Calculated properties

MgZn$_2$BeO$_4$ (space group I$\bar{4}$2m, no. 121) by r²SCAN -> field gradient Vzz (O) -3.10 ×10²¹ V/m², field gradient's asymmetry (O) 0.16, quadrupole coupling size (O) 1.92 MHz, highest NQR line (O) 0.572 MHz
Fr$_2$OsO$_2$F$_4$ (space group C2/m, no. 12) by r²SCAN -> field gradient Vzz (F) 16.1 ×10²¹ V/m², field gradient's asymmetry (F) 0.19
NbPdAs$_2$ (space group Pnma, no. 62) by r²SCAN -> field gradient Vzz (Nb) -2.74 ×10²¹ V/m², field gradient's asymmetry (Nb) 0.36, quadrupole coupling size (Nb) 21.2 MHz, highest NQR line (Nb) 3.49 MHz
C10H10BrF6N2P (space group P21/c) by r²SCAN+rVV10 -> field gradient Vzz (Br) 125 ×10²¹ V/m², field gradient's asymmetry (Br) 0.02, quadrupole coupling size (Br) 935 MHz, highest NQR line (Br) 468 MHz
BaCaAu$_2$Zn$_2$ (space group P$\bar{3}$m1, no. 164) by r²SCAN -> field gradient Vzz (Ba) -9.36 ×10²¹ V/m², field gradient's asymmetry (Ba) 0.00, quadrupole coupling size (Ba) 53.4 MHz, highest NQR line (Ba) 26.7 MHz, field gradient Vzz (Zn) 6.89 ×10²¹ V/m², field gradient's asymmetry (Zn) 0.00
In$_3$SbTe$_6$ (space group P2$_1$/m, no. 11) by r²SCAN+rVV10 -> field gradient Vzz (Sb) -16.4 ×10²¹ V/m², field gradient's asymmetry (Sb) 0.06, quadrupole coupling size (Sb) 216 MHz, highest NQR line (Sb) 64.6 MHz
SrPtRuO$_6$ (space group P312, no. 149) by r²SCAN -> field gradient Vzz (Sr) -2.29 ×10²¹ V/m², field gradient's asymmetry (Sr) 0.00, quadrupole coupling size (Sr) 16.9 MHz, highest NQR line (Sr) 2.82 MHz, field gradient Vzz (Ru) 2.03 ×10²¹ V/m², field gradient's asymmetry (Ru) 0.00
Gd$_2$(CN$_2$)$_3$ (space group R$\bar{3}$c, no. 167) by r²SCAN -> field gradient Vzz (N) 1.42 ×10²¹ V/m², field gradient's asymmetry (N) 0.42, quadrupole coupling size (N) 0.704 MHz, highest NQR line (N) 0.601 MHz